First-principles data

According to PBE+D3(BJ), trigonal Si3C (P3m1) has a density of states within about 0.2 eV of the Fermi level of 0.198 states/eV per atom and a mean Fermi velocity of 4.933 10⁵ m/s.